Calculated properties

crystal  symmetry  system  theory  result
PbZrSr₂O₆  Amm2, orthorhombic  in the Sr₂ZrTiO₆ lattice  HSEsol  computed direct band gap 3.868 eV
MoTiS₂Se₂  P3m1, trigonal  -  PBE+D3(BJ)  formation energy from the elements -0.97 eV atom⁻¹
Li₂SeO₃  Cc, monoclinic  -  MACE-MPA-0 (machine-learned potential)  min. optical phonon freq. at Γ (imag. as negative) 73.84 1/cm
CaH2O2  -  sheet  DFT (PBEsol)  ionization potential 4.67 eV